Simulation summary

lithium ozonide (Fdd2, No. 43) | r2SCAN | largest local moment: 0.31 Bohr magnetons | μ_0M_s: 0.28 T | energy of the lowest non-ferromagnetic order relative to the ferromagnetic state: 5.3 meV per magnetic atom
VF4 (Ima2) | r²SCAN+U | largest local moment: 0.76 Bohr magnetons | μ_0M_s: 0.00 T | energy of the lowest non-ferromagnetic order relative to the ferromagnetic state: -2 meV per magnetic atom
manganic fluoride (C2/m, No. 12) | PBE+U | largest local moment: 3.17 Bohr magnetons | μ_0M_s: 0.00 T | energy of the lowest non-ferromagnetic order relative to the ferromagnetic state: -12 meV per magnetic atom [measured: MnF3 (monoclinic, C2/c): ordered moment 4 μB (for Mn, 4.2 K)]
MnLi4O4F (I-4, No. 82) | HSE06 | largest local moment: 1.56 Bohr magnetons | μ_0M_s: 0.23 T | energy of the lowest non-ferromagnetic order relative to the ferromagnetic state: 1 meV per magnetic atom
TaCe3O4Cl6 (P63/m, No. 176) | r²SCAN+rVV10 (remark: the magnetic order is undecided) | largest local moment: 0.94 Bohr magnetons | μ_0M_s: 0.00 T
CrNaH4 (P-421m, No. 113) | r2SCAN | largest local moment: 2.08 Bohr magnetons | μ_0M_s: 0.00 T | energy of the lowest non-ferromagnetic order relative to the ferromagnetic state: -115.2 meV per magnetic atom
NiCuNaF6 (P312, No. 149) | r²SCAN+U (remark: the magnetic order is undecided) | largest local moment: 1.77 Bohr magnetons | μ_0M_s: 0.42 T | energy of the lowest non-ferromagnetic order relative to the ferromagnetic state: 0.0 meV per magnetic atom
Fe2N2H6Se3 (R32, No. 155) | r2SCAN | largest local moment: 3.38 Bohr magnetons | μ_0M_s: 0.00 T | energy of the lowest non-ferromagnetic order relative to the ferromagnetic state: -478 meV per magnetic atom
Mg3MnNi2 (Fd-3m) | r2SCAN (remark: the magnetic order is undecided) | largest local moment: 3.39 Bohr magnetons | μ_0M_s: 0.48 T | magnitude of the spin polarization at the Fermi level: 15 % | energy of the lowest non-ferromagnetic order relative to the ferromagnetic state: 2 meV per magnetic atom
Fe2Rb3F7 (I4/mmm, No. 139) | r²SCAN+U | largest local moment: 3.43 Bohr magnetons | μ_0M_s: 0.00 T | energy of the lowest non-ferromagnetic order relative to the ferromagnetic state: -30.8 meV per magnetic atom
dicobalt germanide (Pnma, No. 62) | r2SCAN | largest local moment: 1.20 Bohr magnetons | μ_0M_s: 0.58 T | magnitude of the spin polarization at the Fermi level: 45 % | energy of the lowest non-ferromagnetic order relative to the ferromagnetic state: 5 meV per magnetic atom
Sr4FeRuO8 (P4/mmm) | r2SCAN (remark: the magnetic order is undecided) | largest local moment: 3.21 Bohr magnetons | μ_0M_s: 0.37 T | magnitude of the spin polarization at the Fermi level: 51 % | energy of the lowest non-ferromagnetic order relative to the ferromagnetic state: 1 meV per magnetic atom
MoBaF5 (C2/c, No. 15) | PBEsol | largest local moment: 1.58 Bohr magnetons | μ_0M_s: 0.00 T | energy of the lowest non-ferromagnetic order relative to the ferromagnetic state: -26 meV per magnetic atom
CuLi4F6 (C2/m, No. 12) | r2SCAN (remark: the magnetic order is undecided) | largest local moment: 0.77 Bohr magnetons | μ_0M_s: 0.11 T | energy of the lowest non-ferromagnetic order relative to the ferromagnetic state: 0.0 meV per magnetic atom
CoBa2SbO6 (I4/mmm, No. 139) | r2SCAN | largest local moment: 2.84 Bohr magnetons | μ_0M_s: 0.00 T
TaVN3 (Cmcm) | r2SCAN (remark: the magnetic order is undecided) | largest local moment: 0.48 Bohr magnetons | μ_0M_s: 0.00 T | magnitude of the spin polarization at the Fermi level: 0.0 % | energy of the lowest non-ferromagnetic order relative to the ferromagnetic state: -4 meV per magnetic atom
NiLaCaO4 (P4/mmm, No. 123) | r2SCAN (remark: the magnetic order is undecided) | largest local moment: 1.18 Bohr magnetons | μ_0M_s: 0.14 T | magnitude of the spin polarization at the Fermi level: 90 % | energy of the lowest non-ferromagnetic order relative to the ferromagnetic state: 0.0 meV per magnetic atom
Heusler MnNi2Sb (Fm-3m, No. 225) | PBE | largest local moment: 3.55 Bohr magnetons | μ_0M_s: 0.83 T | magnitude of the spin polarization at the Fermi level: 12 % | energy of the lowest non-ferromagnetic order relative to the ferromagnetic state: 44 meV per magnetic atom [measured: saturation moment per atom 0.825 μB]
NiLi2N (P6/mmm, No. 191) | r2SCAN | largest local moment: 0.55 Bohr magnetons | μ_0M_s: 0.00 T | magnitude of the spin polarization at the Fermi level: 0.0 % | energy of the lowest non-ferromagnetic order relative to the ferromagnetic state: -41 meV per magnetic atom
Ni2NaO4 (R-3m, No. 166) | r²SCAN+U | largest local moment: 1.65 Bohr magnetons | μ_0M_s: 0.00 T | energy of the lowest non-ferromagnetic order relative to the ferromagnetic state: -4 meV per magnetic atom
CsOsTeO6 (P2/c) | r²SCAN+rVV10 | largest local moment: 1.10 Bohr magnetons | μ_0M_s: 0.00 T
MnLa2CaO6 (P21/c, No. 14) | PBE | largest local moment: 2.43 Bohr magnetons | μ_0M_s: 0.00 T | energy of the lowest non-ferromagnetic order relative to the ferromagnetic state: -3 meV per magnetic atom
VZrF6 (P4/mmm, No. 123) | r²SCAN+U | largest local moment: 2.22 Bohr magnetons | μ_0M_s: 0.00 T | energy of the lowest non-ferromagnetic order relative to the ferromagnetic state: -22.9 meV per magnetic atom
Mo2Cr2N5 (I4/mmm, No. 139) | r²SCANh | largest local moment: 2.41 Bohr magnetons | μ_0M_s: 0.00 T | energy of the lowest non-ferromagnetic order relative to the ferromagnetic state: -187 meV per magnetic atom
MnLiCsTe2 (I-4m2, No. 119) | r2SCAN | largest local moment: 4.35 Bohr magnetons | μ_0M_s: 0.00 T | energy of the lowest non-ferromagnetic order relative to the ferromagnetic state: -72.2 meV per magnetic atom
OsFe2O6 (P-31m, No. 162) | r2SCAN | largest local moment: 3.72 Bohr magnetons | μ_0M_s: 1.03 T | magnitude of the spin polarization at the Fermi level: 84 % | energy of the lowest non-ferromagnetic order relative to the ferromagnetic state: 100.5 meV per magnetic atom
Co3Te2Se2 (C2/m, No. 12) | r²SCAN+rVV10 | largest local moment: 1.90 Bohr magnetons | μ_0M_s: 0.00 T | magnitude of the spin polarization at the Fermi level: 0.0 % | energy of the lowest non-ferromagnetic order relative to the ferromagnetic state: -53 meV per magnetic atom
CuSe2Cl6 (P-1, No. 2) | r²SCAN+rVV10 | largest local moment: 0.41 Bohr magnetons | μ_0M_s: 0.00 T | energy of the lowest non-ferromagnetic order relative to the ferromagnetic state: -11 meV per magnetic atom
VLiO2 (C2/m, No. 12) | r²SCAN+U | largest local moment: 1.48 Bohr magnetons | μ_0M_s: 0.00 T | energy of the lowest non-ferromagnetic order relative to the ferromagnetic state: -57 meV per magnetic atom
Fe2MgNa4As4 (I-42m, No. 121) | r²SCAN+rVV10 | largest local moment: 3.27 Bohr magnetons | μ_0M_s: 0.00 T | energy of the lowest non-ferromagnetic order relative to the ferromagnetic state: -367.9 meV per magnetic atom
Al6Ni3Co2 (P4/mmm, No. 123) | r2SCAN | largest local moment: 1.10 Bohr magnetons | μ_0M_s: 0.20 T | magnitude of the spin polarization at the Fermi level: 14 % | energy of the lowest non-ferromagnetic order relative to the ferromagnetic state: 2 meV per magnetic atom
Pt2RuNi4Mn (I4/mmm, No. 139) | r2SCAN | largest local moment: 3.85 Bohr magnetons | μ_0M_s: 1.13 T | magnitude of the spin polarization at the Fermi level: 41 % | energy of the lowest non-ferromagnetic order relative to the ferromagnetic state: 48 meV per magnetic atom